When a free-standing HfO2 slab (parent phase: polar orthorhombic Pca21, orientation: (100), cation layers: 6) (polar axis c, in-plane lattice relaxed, with areas as cut, bare) is calculated with one-shot HSE06 on r2SCAN+rVV10 orbitals and geometries (remark: not checked against measurements; the film left that phase as it relaxed, and what it became depends on the search), the surface excess energy per unit area relative to the parent crystal, averaged over both sides is 1.099 J/m2 and the energy measured from that of the bulk P21/c monoclinic structure is 360.8 meV per cation.
When a free-standing Hf0.5Zr0.5O2 slab (parent phase: polar orthorhombic Pca21, orientation: (111), cation layers: 5) (polar axis c, Hf and Zr in alternate planes, 1×2 cell, with 1 × (F⁻ added on the positive face and O replaced by F on the negative face) per 91 Å² cell) is calculated with one-shot HSE06 on r2SCAN+rVV10 orbitals and geometries (remark: not checked against measurements; includes the effect of the field from its faces' net charge), the slab excess energy over the bulk crystal and isolated HF and H2O at 0 K, divided by the combined area of both faces is 0.984 J/m2, the energy above the monoclinic bulk (space group P21/c), with HF and H2O referenced to the free molecules at 0 K is 344.8 meV per cation and the surface charge-pair formation energy E_f with respect to the clean film (per pair, HF in, H2O out, favorable if negative) is -3.529 eV.
We ran r2SCAN+rVV10 on a free-standing (201) film of 3 cation layers cut from antipolar orthorhombic (Pbca) ZrO2 (indexed on a 10.1 × 5.3 × 5.1 Å cell, bare) (remark: not checked against measurements; the film left that phase as it relaxed, and what it became depends on the search) and found that its surface excess energy per unit area relative to the parent crystal, averaged over both sides is 1.612 J/m2, its energy measured from that of the bulk P21/c monoclinic structure is 1283.7 meV per cation and its magnitude of the vacuum-level step across the film is 0.00 eV.